DFT results

compound; system; functional; remark; result
rutile TiO2 with 2 Y for Ti and 1 O vacancy in 8 formula units; lowest arrangement found, (110) film clamped to the lattice of IrO2, space group P1; LDA; "not checked against measurements; the rutile cell is partly reconstructed; for one orientation of the dopants"; "energy of the strained cell relative to the stress-free cell 44.2 meV per formula unit; avg. in-plane stress (tensile +, compressive −) -1.1 GPa; in-plane strain imposed via the basal lattice parameter (positive = tensile) -5.45 %; in-plane epitaxial strain applied through c (positive for tension) 1.28 %"
perovskite modification of BaTiO3; film orientation: (001), biaxial strain: -2%, SG: P4mm; LDA; not checked against measurements; "energy of the strained cell relative to the stress-free cell 33.8 meV per formula unit; avg. in-plane stress (tensile +, compressive −) -5.4 GPa"
rutile cell of 8 TiO2 formula units with 2 Ti replaced with Al and 1 O atom removed; fully strained (001) epilayer on RuO2, lowest-energy configuration sampled, SG Cm; GGA-PBEsol; not checked against measurements; "energy of the strained cell relative to the stress-free cell 18.9 meV per formula unit; avg. in-plane stress (tensile +, compressive −) -5.7 GPa; biaxial strain (positive = tensile) -1.80 %"
perovskite BaZrO3; (001) film at +1% biaxial strain, space group Fmmm; r2SCAN+rVV10; "not checked against measurements; its symmetry isn't settled"; "energy of the strained cell relative to the stress-free cell 15.8 meV per formula unit; avg. in-plane stress (tensile +, compressive −) 3.4 GPa"
r-TiO2 (rutile phase); +1% biaxially strained (110) film, Imma structure; r2SCAN+rVV10; "not checked against measurements; its symmetry isn't settled"; "energy of the strained cell relative to the stress-free cell 10.1 meV per formula unit; avg. in-plane stress (tensile +, compressive −) 4.7 GPa"
perovskite modification of PbTiO3; (001) film at +2% biaxial strain, space group Amm2; LDA; not checked against measurements; "energy of the strained cell relative to the stress-free cell 35.2 meV per formula unit; avg. in-plane stress (tensile +, compressive −) 3.1 GPa"
rutile TiO2 with 2 Sc for Ti and 1 O vacancy in 8 formula units; lowest arrangement found, (110) film clamped to the lattice of MoO2, space group Cm; r2SCAN+rVV10; "not checked against measurements; for one orientation of the dopants"; "energy of the strained cell relative to the stress-free cell 289.3 meV per formula unit; avg. in-plane stress (tensile +, compressive −) -4.0 GPa; in-plane strain imposed via the basal lattice parameter (positive = tensile) 4.55 %; in-plane epitaxial strain applied through c (positive for tension) -8.97 %"
rutile cell of 8 TiO2 formula units with 2 Ti replaced with La and 1 O atom removed; most stable candidate in the search, (110) layer of P1 symmetry locked in plane to the SnO2 lattice; GGA-PBEsol; "not checked against measurements; the rutile cell is probably only metastable; the rutile cell is partly reconstructed; for one orientation of the dopants"; "energy of the strained cell relative to the stress-free cell 105.2 meV per formula unit; avg. in-plane stress (tensile +, compressive −) -4.1 GPa; in-plane strain imposed via the basal lattice parameter (positive = tensile) -5.77 %; in-plane epitaxial strain applied through c (positive for tension) 6.65 %"
rutile TiO2 with 2 Y for Ti and 1 O vacancy in 8 formula units; lowest arrangement found, (110) film clamped to the lattice of RuO2, space group Cm; r2SCAN+rVV10; "not checked against measurements; the rutile cell is partly reconstructed; for one orientation of the dopants"; "energy of the strained cell relative to the stress-free cell 81.7 meV per formula unit; avg. in-plane stress (tensile +, compressive −) -3.8 GPa; in-plane strain imposed via the basal lattice parameter (positive = tensile) -5.73 %; in-plane epitaxial strain applied through c (positive for tension) -0.98 %"
r-TiO2 (rutile phase); P42/mnm structure, (001) layer retaining 50% of its full misfit strain on IrO2; r2SCAN+rVV10; not checked against measurements; "energy of the strained cell relative to the stress-free cell 11.0 meV per formula unit; avg. in-plane stress (tensile +, compressive −) -4.9 GPa; biaxial strain (positive = tensile) -1.20 %"
TiO2 in the anatase structure with Ti-site substitution of 1 Zr per 8 f.u.; (001) epitaxial film at a biaxial misfit strain of +2%, P2 phase; LDA; not checked against measurements; "energy of the strained cell relative to the stress-free cell 25.3 meV per formula unit; avg. in-plane stress (tensile +, compressive −) 5.7 GPa"
MgO with the sodium chloride structure; (111) film at 0% biaxial strain, space group Fm-3m; GGA-PBEsol; not checked against measurements; "energy of the strained cell relative to the stress-free cell 0.0 meV per formula unit; avg. in-plane stress (tensile +, compressive −) 0.0 GPa"